Computed values

compound; space group; functional; remark; result
SrZnF6; P-1; r2SCAN; -; "nearest neighbours (Zn–F) 1.92 Å; nearest neighbours (F–F) 1.96 Å; nearest neighbours (Sr–F) 2.51 Å"
Y5SbAs4; I4/m; HSE06; -; theoretical band gap with spin-orbit coupling 0.00 eV
CuZrVS4; Imma; r2SCAN; -; "states at the Fermi level per eV per atom of its element (Cu 3d) 0.16; states at the Fermi level per eV per atom of its element (Zr 4d) 0.10; states at the Fermi level per eV per atom of its element (V 3d) 1.39; states at the Fermi level per eV per atom of its element (S 3p) 0.13"
MgMn4Si8O22; P1; r²SCAN+U shifted to the HSE06 gap; -; "refractive index at long wavelengths 1.76; electronic permittivity 3.09; refractive index at 589 nm 1.54; birefringence at long wavelengths 0.226; birefringence at 589 nm 0.845; onset of direct absorption at 1 per μm 1.96 eV"
SrAuSb; P63/mmc; r²SCAN+rVV10; -; "nearest neighbours (Au–Sb) 2.71 Å; nearest neighbours (Sr–Sb) 3.47 Å"
PdAuAl; P-1; r2SCAN; -; "unscreened plasma energy of free electrons 6.05 eV; least unscreened plasma energy over polarisations 5.28 eV; plasmonic quality −ε1/ε2 at 633 nm 0.48; sunlight absorbed by an opaque piece 34 %; daylight through a 10 nm film 31 %; width of hyperbolic range 0.00 eV"
Sr2YMnO5; Cmc21; r²SCAN+U; -; "mean Bader charge (Sr) 1.57 e; mean Bader charge (Y) 2.16 e; mean Bader charge (Mn) 1.72 e; mean Bader charge (O) -1.41 e"
Cs2NpO2S2; C2/m; r²SCAN+rVV10 shifted to the HSE06 gap; -; "theoretical onset above band gap 0.29 eV; onset of direct absorption at 10 per μm 2.62 eV; direct absorption at 589 nm 0.00 per μm; efficiency of an ideal solar cell 0.5 μm thick by direct absorption 13.0 %"
Mg8Rh; I4/mmm; r2SCAN; metallic, and in good metals electrons carry most of the heat; "bulk over shear modulus 1.83; longitudinal sound speed 5.49 km/s; transverse sound speed 3.09 km/s; mean sound speed 3.43 km/s; Debye temperature 376 K; minimum lattice thermal conductivity 0.88 W/(m K)"
K3EuGe2O7; P63/mmc; r2SCAN; -; "electron mass (in the ab plane) 7.7 m_e; electron mass (along c) 5.3 m_e"
CoCrO4·H2O; C2/c; HSE06; -; sizes of the largest moments within atomic spheres (Co) 2.58 μB
Nb3Mn; Cmcm; r2SCAN; -; "mean Bader basin volume (Nb) 17.3 Å³; mean Bader basin volume (Mn) 15.4 Å³"